Computed values

body-centered cubic gold, (111) face, 5.6 Å film; DFT (LDA) (remark: doubtful: it includes the strain energy of another functional's geometry); surface formation energy: 1.0 J/m²; vs expt.: Au (Fm-3m): mean surface energy 1.35 J/m²
Rh3Co2Al5 in C2/m, (100) face, 12.0 Å film; DFT (r2SCAN) (remark: doubtful: it includes the strain energy of another functional's geometry); surface formation energy: 2.4 J/m²
TiMoN in I-4m2, (100) surface, 8.4 Å film; DFT (PBEsol); surface formation energy: 2.1 J/m²
PtNiAl2 in Pmn21, (100) face, 4.1 Å film; PBE+rVV10L (remark: doubtful: it includes the strain energy of another functional's geometry); surface formation energy: 1.9 J/m²
Mg3Cd2O5 in Immm, (010) surface, 4.4 Å film; r²SCAN+D3(BJ)-ATM; surface formation energy: 1.0 J/m²
CoNiSi2 in Pmc21, (010) surface, 11.5 Å film; SevenNet-l3i5 (machine-learned potential); surface formation energy: 2.7 J/m²
Hf5ZrN6 in P-62m, (10-10) face, 9.5 Å film; PET-MAD-S 1.6 (machine-learned potential); surface formation energy: 2.8 J/m²
tetragonal scheelite bismuth vanadium tetraoxide, (001) face, 5.8 Å film; optB86b-vdW (remark: doubtful: it includes the strain energy of another functional's geometry); surface formation energy: 0.6 J/m²
Hf2RuNi in P4/mmm, (110) face, 8.9 Å film; PET-OMat-S (machine-learned potential); surface formation energy: 1.7 J/m²
Heusler ScCu2In, (110) face, 4.5 Å film; PET-OMat-S (machine-learned potential); surface formation energy: 1.2 J/m²
rock-salt CdS in Fm-3m, (001) surface, 16.2 Å film; DFT (PBEsol); surface formation energy: 0.4 J/m²
PbSn2O3 in P21/m, (010) face, 7.9 Å film; DFT (PBEsol); surface formation energy: 0.5 J/m²
fcc palladium, (111) face, 13.7 Å film; MEAM (force field); surface formation energy: 1.4 J/m²; vs expt.: Pd (fcc, Fm-3m): mean surface energy 2.1 J/m²
baddeleyite-type TiO2 in P21/c, (001) surface, 9.9 Å film; PBEsol+U (remark: doubtful: it includes the strain energy of another functional's geometry); surface formation energy: 1.0 J/m²; vs expt.: TiO2 (rutile, P42/mnm): mean surface energy 2.2 J/m² (anhydrous surface)
Ta2WMo in Immm, (010) face, 4.6 Å film; SevenNet-0 (machine-learned potential); surface formation energy: 2.7 J/m²
fcc iridium, (001) face, 7.7 Å film; DFT (PBE); surface formation energy: 2.9 J/m²
Ti3CoPd2Ge3 in Amm2, (010) face, 11.5 Å film; DFT (PBE); surface formation energy: 1.9 J/m²
TiGeSi in F222, (110) face, 6.3 Å film; DFT (PBEsol); surface formation energy: 1.9 J/m²
Li3GaAl2O6 in C2/m, (100) face, 13.0 Å film; SevenNet-0 (machine-learned potential); surface formation energy: 1.8 J/m²
zinc blende copper monochloride, (110) face, 11.5 Å film; SCAN (remark: doubtful: it includes the strain energy of another functional's geometry); surface formation energy: 0.0 J/m²
Si2CGe in Cm, (010) face, 6.8 Å film; DFT (LDA) (remark: doubtful: it includes the strain energy of another functional's geometry); surface formation energy: 1.3 J/m²
zinc blende gallium mononitride in F-43m, (110) face, 8.0 Å film; BLYP; surface formation energy: 1.5 J/m²
white tin (elemental tin), (100) face, 8.9 Å film; DFT (PBEsol) (remark: doubtful: it includes the strain energy of another functional's geometry); surface formation energy: 0.5 J/m²; vs expt.: Sn (I41/amd): mean surface energy 0.685 J/m² (at the melting point)
monoclinic GaAlO3 in C2/m, (100) surface, 11.7 Å film; PET-OMAD-S+D3(BJ) (machine-learned potential); surface formation energy: 1.1 J/m²